DFT results

crystal	symmetry	system	theory	calculated band gap [eV]
BaLi2SbP	I4mm, #107	-	DFT-HSE06	0.54
LaH2I	P-3m1, #164	shear strain of +3.6% between the [11-20] and [0001] directions	HSE06+D3	2.99
V2Hf2C3N	Pmmm, #47	-	LDA (VWN)	0.00
ScSrBaSbO6	Cm, #8	-	M11	11.31